Computed values

When Mg3Sc3Cu2 (P-62m) is calculated with DFT-PBEsol, the average DOS within approximately ±0.2 eV of the Fermi level is 0.957 states/eV per atom.
When ScCoAl5 (P4/mmm) is calculated with AM05, the E_form is -0.48 eV/atom.
We ran PET-MAD-S 1.6 (machine-learned potential) on MgAgInSn (P3m1) and found that its E_form is -0.01 eV/atom.
When K2MgGeCl6 (R-3) is calculated with MS-B86bl, the volume is 27.6 Å^3/atom.
When Sr2MnO3 (Immm) (-1% uniaxial strain along [010]) is calculated with DFT-PBEsol, the volume is 14.1 Å^3/atom.
We ran DFT (LDA) on ordered In0.25Al0.75N (R3m) and found that its calculated direct band gap is 1.304 eV.
When Cu2MnSbS4 (I-42m) is calculated with DFT-r2SCAN, the volume is 20.8 Å^3/atom.
We ran Hartree-Fock on ordered Rb0.5K2.5P (P3m1) (+1.5% biaxial strain parallel to (0001)) and found that its wavenumber of the lowest-lying optical phonon at the Brillouin zone centre (negative if imaginary) is 46.91 cm⁻¹.
We ran DFT-HSE06 on ordered HgSe0.25Te0.75 (Pmm2) and found that its calculated band gap E_g is 0.00 eV.
We ran DFT-HSE06 on YSc3Pd4 (P4/mmm) (remark: doubtful: it includes the strain energy of another functional's geometry) and found that its E_form is -1.03 eV/atom.
We ran vdW-DF3-opt2 on ordered Sn0.25Ge0.75Te (P3m1) and found that its calculated band gap E_g is 0.00 eV.
We ran DFT-HSE06 on CsZnAs (C2/m) (at a pressure of 2 GPa) and found that its calculated band gap E_g is 1.86 eV.